First-principles data

1. Ca(OH)2 (calcium dihydroxide) (space group C2/c, #15), positive charge carriers (holes): HSE06 + SOC max. power factor/τ (T = 300 K) 11 ×10¹⁰ W/(m K² s), max. power factor/τ (T = 600 K) 20 ×10¹⁰ W/(m K² s), max. power factor/τ (T = 900 K) 22 ×10¹⁰ W/(m K² s)
2. NdCdGa (space group P-62m, #189), conduction-band electrons: HSE06 max. power factor/τ (T = 300 K) 1.3 ×10¹⁰ W/(m K² s), max. power factor/τ (T = 600 K) 6.0 ×10¹⁰ W/(m K² s), max. power factor/τ (T = 900 K) 12 ×10¹⁰ W/(m K² s)
3. Nb2P4O15 (space group P21), holes: r²SCAN + SOC (remark: The holes are so heavy that they may hop rather than move in bands, which the calculation assumes) max. power factor/τ (T = 300 K) 1.8 ×10¹⁰ W/(m K² s), max. power factor/τ (T = 600 K) 1.7 ×10¹⁰ W/(m K² s), max. power factor/τ (T = 900 K) 2.1 ×10¹⁰ W/(m K² s)
4. In2GeS4 (space group C2/m, #12), conduction-band electrons: r²SCAN + SOC (remark: The undoped crystal's own electrons and holes change the coefficient by 10 μV/K or more up to 10¹⁹ per cm³ at 900 K, and the second set's often at heavier doping and lower temperature too. Those values hang on the gap, and on giving electrons and holes the same relaxation time. r2SCAN usually makes a gap too narrow. HSE06 gives these bands a gap of 1.15 eV) max. power factor/τ (T = 300 K) 10 ×10¹⁰ W/(m K² s), max. power factor/τ (T = 600 K) 29 ×10¹⁰ W/(m K² s), max. power factor/τ (T = 900 K) 49 ×10¹⁰ W/(m K² s)
5. chalcopyrite silver gallium ditelluride, conduction-band electrons: r²SCAN + SOC (remark: The undoped crystal's own electrons and holes change the coefficient by 10 μV/K or more up to 10¹⁸ per cm³ at 900 K, and the second set's often at heavier doping and lower temperature too. Those values hang on the gap, and on giving electrons and holes the same relaxation time. r2SCAN usually makes a gap too narrow. HSE06 gives these bands a gap of 1.05 eV) highest power factor normalised by the relaxation time at 300 K with a Seebeck coefficient of magnitude no less than 100 microvolts per K 1.0 ×10¹⁰ W/(m K² s), highest power factor normalised by the relaxation time at 600 K with a Seebeck coefficient of magnitude no less than 100 microvolts per K 2.8 ×10¹⁰ W/(m K² s)
6. SrSn3Se4 (space group Pm, #6), positive charge carriers (holes): r²SCAN + SOC (remark: The undoped crystal's own electrons and holes change the coefficient by 10 μV/K or more up to 10¹⁸ per cm³ at 900 K, and the second set's often at heavier doping and lower temperature too. Those values hang on the gap, and on giving electrons and holes the same relaxation time. r2SCAN usually makes a gap too narrow. HSE06 gives these bands a gap of 0.83 eV) max. power factor/τ (T = 300 K) 4.2 ×10¹⁰ W/(m K² s), max. power factor/τ (T = 600 K) 15 ×10¹⁰ W/(m K² s), max. power factor/τ (T = 900 K) 28 ×10¹⁰ W/(m K² s)
7. MgHgZn2S4 (space group I-42m, #121), conduction-band electrons: HSE06 + SOC max. power factor/τ (T = 300 K) 1.9 ×10¹⁰ W/(m K² s), max. power factor/τ (T = 600 K) 5.1 ×10¹⁰ W/(m K² s), max. power factor/τ (T = 900 K) 9.0 ×10¹⁰ W/(m K² s)
8. ordered Mg0.25Zn0.75S (space group P-43m, #215), positive charge carriers (holes): HSE06 + SOC max. power factor/τ (T = 300 K) 18 ×10¹⁰ W/(m K² s), max. power factor/τ (T = 600 K) 53 ×10¹⁰ W/(m K² s), max. power factor/τ (T = 900 K) 90 ×10¹⁰ W/(m K² s)
9. NaSCN·2H2O (space group C2/c, #15), positive charge carriers (holes): HSE06 + SOC max. power factor/τ (T = 300 K) 5.0 ×10¹⁰ W/(m K² s), max. power factor/τ (T = 600 K) 5.5 ×10¹⁰ W/(m K² s), max. power factor/τ (T = 900 K) 5.7 ×10¹⁰ W/(m K² s)
10. tetragonal yttrium oxide fluoride, positive charge carriers (holes): r²SCAN + SOC max. power factor/τ (T = 300 K) 51 ×10¹⁰ W/(m K² s), max. power factor/τ (T = 600 K) 85 ×10¹⁰ W/(m K² s), max. power factor/τ (T = 900 K) 99 ×10¹⁰ W/(m K² s)
11. NbSe2Br2 (space group C2/m, #12), positive charge carriers (holes): r²SCAN + SOC (remark: The undoped crystal's own electrons and holes change the coefficient by 10 μV/K or more up to 10¹⁹ per cm³ at 900 K, and the second set's often at heavier doping and lower temperature too. Those values, of which some even have their sign reversed, hang on the gap, and on giving electrons and holes the same relaxation time. r2SCAN usually makes a gap too narrow. HSE06 gives these bands a gap of 1.73 eV) max. power factor/τ (T = 300 K) 10 ×10¹⁰ W/(m K² s), max. power factor/τ (T = 600 K) 18 ×10¹⁰ W/(m K² s), max. power factor/τ (T = 900 K) 18 ×10¹⁰ W/(m K² s)
12. TlC3H2S (space group P-1, #2), conduction-band electrons: HSE06 + SOC highest power factor normalised by the relaxation time at 300 K with a Seebeck coefficient of magnitude no less than 100 microvolts per K 9.9 ×10¹⁰ W/(m K² s)
13. KNaNdTaO5 (space group P4/nmm, #129), positive charge carriers (holes): HSE06 max. power factor/τ (T = 300 K) 6.4 ×10¹⁰ W/(m K² s), max. power factor/τ (T = 600 K) 12 ×10¹⁰ W/(m K² s), max. power factor/τ (T = 900 K) 19 ×10¹⁰ W/(m K² s)
14. AgBiMo4O14 (space group I4, #79), positive charge carriers (holes): r²SCAN + SOC (remark: The holes are so heavy that they may hop rather than move in bands, which the calculation assumes) max. power factor/τ (T = 300 K) 0.56 ×10¹⁰ W/(m K² s), max. power factor/τ (T = 600 K) 0.32 ×10¹⁰ W/(m K² s), max. power factor/τ (T = 900 K) 0.30 ×10¹⁰ W/(m K² s)
15. Ba2SrIn2As4 (space group C2/m, #12), conduction-band electrons: HSE06 + SOC highest power factor normalised by the relaxation time at 300 K with a Seebeck coefficient of magnitude no less than 100 microvolts per K 9.6 ×10¹⁰ W/(m K² s)
16. Cu2HgSnSe2S2 (space group Fmm2, #42), positive charge carriers (holes): HSE06 + SOC highest power factor normalised by the relaxation time at 300 K with a Seebeck coefficient of magnitude no less than 100 microvolts per K 11 ×10¹⁰ W/(m K² s)